Computed values

DD-PBE0 on HSE06 geometries run on wurtzite GaN [P63mc], B on Ga's site next to interstitial Be, charge +1, spin 1/2, about Cs symmetry, nucleus: Ga with 4 N at 1.93 to 1.95 Å, 4.81 Å from the atom with the most spin, mean of 2 alike (remark: this charge is never the stable one; the isotropic part lacks core polarization) finished: isotropic hyperfine parameter a(⁶⁹Ga) = 48.7 MHz, b(⁶⁹Ga) (axial hf term, A∥ = a + 2b) = 2.18 MHz
DD-PBE0 on HSE06 geometries run on beta-gallium oxide [#12], Sn_Ga-Li_Ga pair, charge 0, spin 1/2, on the Ga site with 6 O at a mean 2.00 Å and the Ga site with 6 O at a mean 2.00 Å, about C1 symmetry, nucleus: Ga with 6 O at 1.93 to 2.05 Å, 2.05 Å from the atom with the most spin (remark: the isotropic part lacks core polarization) finished: isotropic hyperfine parameter a(⁶⁹Ga) = -44.1 MHz, b(⁶⁹Ga) (axial hf term, A∥ = a + 2b) = -0.47 MHz
r2SCAN on HSE06 geometries run on gallium arsenide, Ir_i defect, charge +2, spin 1/2, about Cs symmetry, nucleus: Ga with 4 As at 2.46 to 2.47 Å, 4.14 Å from the atom with the most spin (remark: rough, as it's sensitive to the k-mesh; the isotropic part lacks core polarization; in a test radical the isotropic part was over 25% off the all-electron value) finished: isotropic hyperfine parameter a(⁶⁹Ga) = 96.3 MHz, b(⁶⁹Ga) (axial hf term, A∥ = a + 2b) = 6.52 MHz